Calculated properties

PET-MAD-S 1.6 (machine-learned potential) predicts that potassium metagallate (No. 164) has a bulk modulus B of 120 GPa.
LDA predicts that ordered ZnS0.75Te0.25 (No. 25) has a ΔHf of -0.5 eV atom⁻¹.
PBEsol gives Ni2PdO4 (No. 65) (remark: not the ground state) a Poisson's ratio (Hill) of 0.329, a longitudinal wave velocity of the polycrystalline aggregate of 5.014 km/s, an aggregate shear-wave velocity VS of 2.530 km/s and a θD from elastic constants of 387.4 K.
PBEsol gives Mg4Sb5As3 (P1) a longitudinal wave velocity of the polycrystalline aggregate of 3.632 km/s, an aggregate shear-wave velocity VS of 1.771 km/s and a θD from elastic constants of 186.9 K.